1. restructured a-Si₃N₄ with NH₂ and NH, one impact of a neutral 50 eV Ar atom, incident along the surface normal, on a trajectory passing 1.32 Å from the N atom 3.1 Å below the top and 1.86 Å from the N atom 2.8 Å below the top, substrate at 0 K, at the moment of maximum force on the projectile: r²SCAN (remark: not checked against measurements; one trajectory, not a mean; a learned potential made the glass) potential energy (relative to the slab at rest and the projectile far away) 25.77 eV
2. Sb adatom on Cu(110): GGA-PBEsol (remark: the same calculation in r2SCAN+rVV10 missed its lab check on barriers) hopping diffusion barrier in the easiest direction 0.337 eV, hopping diffusion barrier in the second easiest direction 1.536 eV, barrier for exchange with a surface atom 0.518 eV
3. amorphous HfO₂ with a surface OH density of 6.7 nm⁻², band of the antisymmetric Hf-O stretch of OH bonded to two Hf (the higher in wavenumber of 2 such; one mode per cell) at the reacting site after the step O-HfCl3* + H2O → O-HfCl2(OH)* + HCl (earlier: HfCl4 binds at O-H and loses Cl as HCl), 1.2 nm² per periodic cell: rev-vdW-DF2 (remark: such values missed their lab check in r2SCAN+rVV10; one small patch, and a learned potential made the glass; the product may have lower forms; less sure, as it couples to atoms that were held) harmonic wavenumber 594 cm-1
4. amorphous indium-gallium oxide (1:2 In:Ga), O atom (bonded to 2 In and 2 Ga at 1.88 to 2.61 Å), defect-free quenched configuration #7: LAK on r²SCAN geometries (remark: such values missed their lab check; a learned potential made the glass) quadrupole coupling C_Q of ¹⁷O 3.79 MHz
5. (101) face of α-cristobalite (SiO₂) bearing 4.9 single silanols (≡Si–OH) per square nanometre, reaction O-Si(NCO)3* + NH3 → O-Si(NCO)2(NH2)* + HNCO (co-reactant's ligand exchange; following O-H* + Si(NCO)4 → O-Si(NCO)3* + HNCO; the grafted Si is bonded to one O of the surface), A_cell = 1.63 nm²: transition-state theory on r²SCAN+rVV10 (remark: this method missed its lab check on barriers; other bonds change too; the reference surface relaxed to a lower form) log10 of the rate of crossing the barrier in s⁻¹ (from the gas at 1 Torr, per free site, 100 °C) -3.0, log10 of the rate of crossing the barrier in s⁻¹ (from the gas at 1 Torr, per free site, 200 °C) -2.0, log10 of the rate of crossing the barrier in s⁻¹ (from the gas at 1 Torr, per free site, 300 °C) -1.3, log10 of the rate of crossing the barrier in s⁻¹ (from the gas at 1 Torr, per free site, 400 °C) -0.8, log10 of the rate constant of crossing the barrier in s⁻¹ (from the adsorbed state, 100 °C) 0.1, log10 of the rate constant of crossing the barrier in s⁻¹ (from the adsorbed state, 200 °C) 2.9
6. clean Si(001)-(2×1) surface, reaction PH2C(CH3)3(g) → PHC(CH3)3* + H* (dissociative adsorption) at facing atoms of two dimer rows (bare Si and bare Si), in-plane supercell area 2.36 nm²: transition-state theory on RPBE//r²SCAN+rVV10 (remark: r2SCAN+rVV10 missed its lab check on barriers; a state with two lone dangling bonds may have a lower, spin-polarized form) log10 of the rate constant of crossing the barrier in s⁻¹ (from the adsorbed state, 400 °C) 9.6, log10 of the rate constant of crossing the barrier in s⁻¹ (from the adsorbed state, 600 °C) 10.4, log10 of the rate constant of crossing the barrier in s⁻¹ (from the adsorbed state, 800 °C) 10.9, log10 of the rate constant of crossing the barrier in s⁻¹ (from the adsorbed state, 1000 °C) 11.3
7. hexagonal La₂O₃ (space group No. 164), point defect Sn(La), spin magnetic moments of 0 and 1 μB in charge states +1 and 0, respectively, metastable in charge state 0: r²SCAN + one-dimensional multiphonon theory with HSE06 coupling (remark: one charge is never the lowest (negative U); the carrier changes its orbital on the way; one vibration describes it poorly; from an extrapolated curve; other routes probably dominate; such values missed their lab check badly, and real capture can be far faster) direct multiphonon capture cross-section at 300 K (electron capture at charge +1) 4.9e-16 cm²
8. isolated Ru adatom at the A-type step (square microfacet) of Ru(0001), with every third edge site occupied by Ti: r²SCAN+rVV10 (remark: this method missed its lab check on barriers; the adatom is metastable, as it's lower once it enters or rearranges the surface; the program warned about an electronic state; the slab's magnetism may be an artefact; the added element's arrangement is assumed) barrier for descending the step by a hop, from its upper edge 0.983 eV, Ehrlich-Schwoebel barrier by a hop (descent saddle less terrace saddle) 0.510 eV, barrier for descending the step by exchange, from its upper edge 0.288 eV
9. Lu-substituted m-phase ZrO₂ (P21/c) with a Lu cation fraction of 6.25% and a compensating O-vacancy fraction of 1.56%, on a (001) polar-phase template at 0% epitaxial strain, in its own energetically favored orientation, one Zr₃₀Lu₂O₆₃ quasirandom configuration: HSE06 on r²SCAN+rVV10 geometries (remark: not checked against measurements) highest filled level relative to the polar Pca21 film's (aligned at the anions) -0.09 eV, lowest empty level relative to the polar Pca21 film's (aligned at the anions) 0.14 eV
10. initially bare amorphous Al2O3, after adsorbing 7.2 HCl per nm², 1.11 nm² cell: r²SCAN+rVV10 (remark: a rebuilt layer, which a real surface needn't reach; one patch of a glass that a learned potential made) mean Bader charge before the modification (lifted surface Al bonded to 2 Cl of the added atoms) 2.57 e, mean Bader charge after the modification (lifted surface Al bonded to 2 Cl of the added atoms) 2.53 e, mean length of the intact back bonds to O before the modification (lifted surface Al bonded to 2 Cl of the added atoms) 1.759 Å, mean length of the intact back bonds to O after the modification (lifted surface Al bonded to 2 Cl of the added atoms) 1.833 Å
11. rutile TiO2 (space group P42/mnm), F on O's site, net spin 0 μB at charge +1 and 1 μB at charge 0: DD-r²SCAN (remark: depends on the cell's size; from an extrapolated curve; such barriers missed their lab check, and real ones can be far lower) classical capture barrier from the configuration-coordinate curves (electron capture at charge +1) 0.10 eV, Marcus capture barrier (electron capture at charge +1) 0.10 eV
12. intermediate of the gas-phase protolysis Pt(MeCp)(CH3)2Cl + HCl → Pt(MeCp)(CH3)Cl2 + CH4, on the singlet surface, old Pt-C bond retained and new H-C bond formed, other reacting bonds absent: ωB97M-V//ωB97X-D3(BJ) (remark: not checked against measurements) enthalpy at 298 K relative to the separated reactants 120.3 kJ/mol